{"compound": "elemental silicon", "system": "Ag on a lattice site, charge -2, spin 1/2, about C1 symmetry, nucleus: Si with 3 Si at 2.31 to 2.36 Å and 1 Ag at 2.40 Å, 3.79 Å from the atom with the most spin", "method": "PBEsol on HSE06 geometries", "∫(ρ↑ − ρ↓) dV over the atom's Voronoi cell [electrons]": 0.112}
{"compound": "4H-SiC", "space_group": "P63mc", "system": "B on Si's site next to interstitial O, 4H polytype, charge 0, spin 1/2, on the hexagonal site of Si, about C1 symmetry, nucleus: Si with 4 C at 1.82 to 1.89 Å, 1.82 Å from the atom with the most spin, mean of 2 alike", "method": "HSE06", "∫(ρ↑ − ρ↓) dV over the atom's Voronoi cell [electrons]": 0.014, "s contribution to the site's PAW-sphere spin magnetisation [electrons]": -0.004, "p-orbital spin population in the atom's PAW sphere [electrons]": -0.008, "atomic d spin population ρd (PAW sphere) [electrons]": 0.013}